Computed values

According to DFT-HSE06, a (1 1 0)-oriented WPt<sub>3</sub>Ni surface (space group C2/c, #15) (film 8.4 angstroms in thickness) has a density of electronic states g(E) within roughly 0.2 eV on either side of the Fermi level of 0.640 states/eV per atom.
According to DFT-HSE06, a neutral Ar interstitial in HfPt4In (space group P21/m) (24-atom cell, from the pure elements) (remark: doubtful: it includes the strain energy of another functional's geometry) has a ΔE<sub>f</sub> of 6.00 eV.
According to DFT-PBEsol, a Cr atom occupying a Mn lattice site (Cr<sub>Mn</sub>) in HfMnPd<sub>6</sub> (space group P6<sub>3</sub>/mmc, #194) (16.7% Cr substitution) has a density of electronic states g(E) within roughly 0.4 eV on either side of the Fermi level of 0.701 states/eV per atom, a spin polarization near the Fermi level of 17.23 %, a net μ<sub>spin</sub> per cell of 21.6 Bohr magnetons and a maximum atom-resolved spin moment of 3.881 Bohr magnetons.
According to DFT-r2SCAN, ScF3 (space group Pm-3m) (remark: doubtful: two programs disagree under PBEsol) has an elastic stiffness constant C<sub>11</sub> of 259.4 GPa, an elastic stiffness constant C<sub>12</sub> of 17.82 GPa and an elastic stiffness constant C<sub>44</sub> of 18.45 GPa.
At the DFT-PBEsol level, a (1 0 0)-oriented Pd<sub>5</sub>Ni<sub>7</sub> surface (space group C2/m, #12) (film 11.7 angstroms in thickness) shows a density of electronic states g(E) within roughly 0.2 eV on either side of the Fermi level of 1.709 states/eV per atom, a spin polarization near the Fermi level of -78.42 % and a maximum atom-resolved spin moment of 0.847 Bohr magnetons.
According to DFT-PBEsol, a (10-10)-oriented Ti<sub>6</sub>Bi<sub>2</sub>P surface (space group P-62m, #189) (film 18.8 angstroms in thickness) has a calculated electronic band gap of 0.00 eV.
At the DFT-r2SCAN level, neutral H in an interstitial position (H<sub>i</sub>) in Sn<sub>2</sub>Sb<sub>2</sub>Te<sub>5</sub> (space group P-3m1, #164) (36-atom supercell, elemental reference states) (remark: doubtful: it includes the strain energy of another functional's geometry) shows a ΔE<sub>f</sub> of 1.28 eV.
At the vdW-DF3-opt1 level, a (11-20)-oriented SrZn<sub>2</sub>In surface (space group R3m, #160) (film 4.4 angstroms in thickness) (remark: doubtful: it includes the strain energy of another functional's geometry) shows a surface energy σ of 0.82 J/m2.
At the DFT (LDA) level, a Ge atom occupying a Sn lattice site (Ge<sub>Sn</sub>) in a sheet of SnPtO<sub>4</sub> (16.7% Ge substitution) shows an electron affinity (EA) of 5.77 eV.
At the PET-OMAD-S (machine-learned potential) level, Ta<sub>5</sub>Nb<sub>2</sub>MoC<sub>8</sub> (space group Pm, #6) shows a cell volume per atom of 11.2 A^3/atom.
At the HSEsol level, BaCaSnP2 (space group Cmc21) shows a calculated electronic band gap of 1.10 eV.
At the HISS level, a (1 0 0)-oriented Cs<sub>2</sub>TeCl<sub>4</sub>Br<sub>2</sub> surface (space group I4/mmm, #139) (film 15.1 angstroms in thickness) shows an electron affinity (EA) of 3.54 eV.
At the optB88-vdW level, Sn substituting for Al (next to 6 Ni) in Pt2Ni2Cu2Al9 (space group P-3m1) (1 in 27) (remark: doubtful: it includes the strain energy of another functional's geometry) shows a substitution energy of 1.62 eV.
According to DFT-HSE06, a Pt atom occupying an Al lattice site (Pt<sub>Al</sub>) in CsCl-type PdAl (3.7% Pt substitution) has a density of electronic states g(E) within roughly 0.4 eV on either side of the Fermi level of 0.261 states/eV per atom.
According to r2SCAN+SOC, a Ta atom occupying a Nb lattice site (Ta<sub>Nb</sub>) in YNbSi (space group P4/nmm, #129) (1 of 8 replaced) has a density of electronic states g(E) within roughly 0.4 eV on either side of the Fermi level of 0.749 states/eV per atom.
At the DFT-HSE06 level, a (1 1 0)-oriented TaNbCo surface (space group Fmmm, #69) (film 8.5 angstroms in thickness) shows an E<sub>vac</sub> − E<sub>F</sub> of 4.14 eV.
At the DFT-r2SCAN level, a P atom occupying a Se lattice site (P<sub>Se</sub>) in 2H-niobium(IV) selenide (space group P6<sub>3</sub>/mmc, #194) (1 of 36 replaced) (remark: doubtful: the cells may differ in a second way, such as a distortion that only some of them made, so their differences needn't come from the stated change) shows a density of electronic states g(E) within roughly 0.4 eV on either side of the Fermi level of 0.571 states/eV per atom.
At the DFT-PBEsol level, a (11-20)-oriented CsReF<sub>6</sub> surface (space group R-3, #148) (film 4.0 angstroms in thickness) shows a net magnetic moment μ of 0.25 μB/atom.
According to DFT-PBEsol, a neutral O interstitial in La6CO5 (space group C2/m) (36-atom cell, from the pure elements) has a ΔE<sub>f</sub> of -3.53 eV.
At the MACE-MPA-0 (machine-learned potential) level, a Ga atom occupying an In lattice site (Ga<sub>In</sub>) (site 3 of 3) in ordered Sc<sub>0.125</sub>In<sub>0.375</sub>Al<sub>0.5</sub>N (space group P3m1, #156) (1 of 9 replaced) shows a substitution energy of -1.53 eV.
According to r2SCAN+SOC, a (0 0 1)-oriented PdBiSe surface (space group P2<sub>1</sub>3, #198) (film 12.8 angstroms in thickness) has a density of electronic states g(E) within roughly 0.2 eV on either side of the Fermi level of 0.400 states/eV per atom.
At the DFT-PBEsol level, a Pd atom occupying a Pt lattice site (Pd<sub>Pt</sub>) in Pt<sub>2</sub>Al (space group Fm-3m, #225) (1 of 16 replaced) shows a substitution energy of 0.15 eV.
According to rev-vdW-DF2, the (010) surface of Pb5Sn2S7 (space group P-1) (13.0 Å film) (remark: doubtful: it includes the strain energy of another functional's geometry) has a surface energy σ of 0.41 J/m2.
At the DFT-HSE06 level, neutral antisite Ni on the Al sublattice (Ni<sub>Al</sub>) in LaNi<sub>2</sub>Al<sub>3</sub> (space group P6/mmm, #191) (supercell size: 36 atoms) shows a density of electronic states g(E) within roughly 0.4 eV on either side of the Fermi level of 0.509 states/eV per atom.
At the DFT-r2SCAN level, a Sb atom occupying a S lattice site (Sb<sub>S</sub>) in chalcopyrite copper aluminium disulphide (1 of 16 replaced) shows a substitution energy of 3.25 eV.
According to DFT-PBEsol, a (10-10)-oriented Cs<sub>2</sub>SrMnBr<sub>6</sub> surface (space group P-3m1, #164) (film 6.7 angstroms in thickness) has a maximum atom-resolved spin moment of 4.473 Bohr magnetons.
According to HSE12s, Ag<sub>3</sub>Cu<sub>2</sub>Al<sub>3</sub> (space group R3m, #160) has a density of electronic states g(E) within roughly 0.2 eV on either side of the Fermi level of 0.249 states/eV per atom.
At the DFT-HSE06 level, Na<sub>2</sub>BeS<sub>2</sub> (space group C2/c, #15) shows a calculated largest gap near E<sub>F</sub> of 4.615 eV and a calculated occupied-unoccupied gap of 4.615 eV.
At the DFT-PBEsol level, a (10-10)-oriented Zr<sub>6</sub>AlAs<sub>2</sub> surface (space group P-62m, #189) (film 6.3 angstroms in thickness) shows an E<sub>vac</sub> − E<sub>F</sub> of 3.65 eV.
According to DFT-r2SCAN, a neutral Ru vacancy (V<sub>Ru</sub>) in ScZrRuAg (space group P4mm, #99) (32-atom supercell, elemental reference states) has a ΔE<sub>f</sub> of 2.11 eV.
At the evGW@r2SCAN level, Hf11TiN16 (space group Pm) shows a calculated electronic band gap of 1.79 eV.
At the PBEsol+SOC level, La<sub>3</sub>IrO<sub>7</sub> (space group Cmcm, #63) (remark: doubtful) shows a net magnetic moment μ of 0.09 μB/atom.